DFT results

Cl3FeK in No. 62 was studied in r2SCAN+U+rVV10, where its highest magnetic moment on any atom equals 3.57 μB, its magnetisation μ0M equals 0.00 T and its energy of the lowest non-ferromagnetic order relative to the ferromagnetic state equals -1 meV per magnetic atom. Experiment gives Cl3FeK (Pnma) an ordered moment of 4.1 μB (for Fe, 4.2 K, neutron diffraction). Within HSE06, Mg5Fe6O11 in C2 is found to have a band gap narrowing due to parallel spin alignment (HSE06) of 0.45 eV and a HSE06 band gap in the ferromagnetic state of 2.18 eV. Co3F8 in C2/m was studied in r2SCAN+U, where its calculated energy gap equals 1.05 eV. AuGdPd2 in No. 123 was studied in r2SCAN, where its highest magnetic moment on any atom equals 7.02 μB, its magnetisation μ0M equals 0.00 T, its abs((N_↑ − N_↓)/(N_↑ + N_↓)) at EF equals 0.0 % and its energy of the lowest non-ferromagnetic order relative to the ferromagnetic state equals -7 meV per magnetic atom. Within r2SCANh, TlSe-type InS2Tl is found to have a calculated energy gap of 1.69 eV. Measurements on InS2Tl (C2/c) find a band gap of 2.2 eV (indirect). Within r2SCAN+rVV10, Cl6Cs2GeSn in No. 225 is found to have a V/N of 31.0 Å3/atom. CuAu-type BiLi was studied in r2SCAN+D4, where its ρ equals 7.61 g/cc, its decomposition energy (negative if stable) equals 15 meV per atom and its density of states at the Fermi level equals 0.31 per eV per atom. Experiment gives BiLi (P4/mmm) a density of 7.43 g/cm³ (tetragonal, X-ray). Ge2N3Na in No. 8 was studied in r2SCAN, where its ρ equals 4.77 g/cc, its decomposition energy (negative if stable) equals 39 meV per atom and its atomization energy per atom equals 4.17 eV per atom. Within a learned potential, on a structure that the potential relaxed and DFT didn't, AlBeCo in No. 107 is found to have a mean atomic volume of the structure optimised with a machine-learned potential and not with DFT of 10.51 Å3/atom, a MLIP formation energy (MLIP-relaxed structure, no DFT relaxation) of -0.346 eV per atom and a MLP-predicted formation energy with respect to competing phases for a structure relaxed by the MLP only, without DFT of 120 meV per atom. As2Mn4Te in No. 119 was studied in HSE06, where its calculated energy gap equals 1.03 eV. Hg5SCl4 in P-1 was studied in HSE06, where its calculated energy gap equals 2.98 eV. MnOs4Ti2V in No. 139 was studied in r2SCAN, where its E_f equals -0.51 eV per atom.